Within r²SCAN, CdPt3O6 (Cmmm, no. 65) is found to have an electronic permittivity by r2SCAN of 11.29.

monoclinic ZnWO4 was studied in r²SCAN, where its electronic permittivity by r2SCAN equals 4.90.

PbPtF6 (R-3, no. 148) was studied in r²SCAN, where its electronic permittivity by r2SCAN equals 3.47.

BaHgSe (P63/mmc, no. 194) was studied in r²SCAN, where its electronic permittivity by r2SCAN equals 8.79.

TaAsO4 (Pna21) was studied in r²SCAN, where its electronic permittivity by r2SCAN equals 4.87.

KNaTlGaF6 (P42/mmc, no. 131) was studied in r²SCAN, where its electronic permittivity by r2SCAN equals 2.43.

Zn4In2O7 (P63/mmc, no. 194) was studied in r²SCAN, where its electronic permittivity by r2SCAN equals 4.46.

Within r²SCAN, Ba4Al6O12(O2) (Fmm2, no. 42) is found to have an electronic permittivity by r2SCAN of 2.65.

Within r²SCAN, AgB3O5 (P212121, no. 19) is found to have an electronic permittivity by r2SCAN of 2.66.

Within r²SCAN, Li3InV2O8 (R3) is found to have an electronic permittivity by r2SCAN of 3.11.

SrCaBe4Al4N8 (P4/m, no. 83) was studied in r²SCAN, where its electronic permittivity by r2SCAN equals 4.82.

Mg3Sn3Sb2I12 (P3m1, no. 156) was studied in r²SCAN, where its electronic permittivity by r2SCAN equals 6.01.

Y2Zn4ThO4S5 (P-4m2, no. 115) was studied in r²SCAN, where its electronic permittivity by r2SCAN equals 5.26.

PdTi7Si16O48 (P2, no. 3) was studied in r²SCAN, where its electronic permittivity by r2SCAN equals 3.52.

Within r²SCAN, Pb2ZnSeF4 (Imm2) is found to have an electronic permittivity by r2SCAN of 4.10.

Within r²SCAN, ZnIn2GeN4 (I-4, no. 82) is found to have an electronic permittivity by r2SCAN of 7.19.